Calculated properties

When a neutral As vacancy defect (Vac_As) (site 5 of 6) in In₂BAs₃ [P3m1] (supercell of 48 atoms) is calculated with MS1, the calculated gap between the highest occupied and lowest unoccupied levels is 0.000 eV.

When the (100) surface of BaCrO4 [Pnma] (13.5 Å film) is calculated with rev-vdW-DF2, the ionization potential (IP) is 5.7 eV.

When substitutional Pd on the Pt site (Pd_Pt) in Sr₅PtAg₂ [P1̄] (sublattice concentration 1/4) is calculated with DFT-r2SCAN, the a-axis lattice constant is 7.581 Å, the b lattice parameter is 8.427 Å, the cell length c is 9.930 Å, the ⟨d⟩ from the doped site to its 6 NNs is 3.037 Å and the per-atom volume change ΔV/V0 is 0.203 %.

When substitutional Mg on the Ti site (Mg_Ti) (next to 8 Mn) in Ti₄Mn₃Fe [P4/mmm] (sublattice concentration 1/16) is calculated with DFT-r2SCAN (remark: doubtful), the energy of substitution is 0.9 eV.

When substitutional W on the Si site (W_Si) in K2NiF4-type Ca₂SiO₄ [I4/mmm] (sublattice concentration 1/5) is calculated with DFT (LDA), the net spin magnetisation per cell is 1.999 μ_B and the maximum local spin moment is 1.264 μ_B.

When CoAg2Al2 [I4mm] is calculated with vdW-DF2, the calculated bandgap is 0.0 eV.

We ran WC on substitutional Au on the Pd site (Au_Pd) in NbRh₂Pd [P4/mmm] (sublattice concentration 1/8) and found that its DOS within ~0.4 eV of EF is 0.646 states/eV per atom.

When a (1 1 0) slab of CaLa₃Pt₂ [Pmc2₁] (8.6 Å thick) is calculated with SG4 (remark: doubtful: it includes the strain energy of another functional's geometry), the surface formation energy is 0.9 J m-2.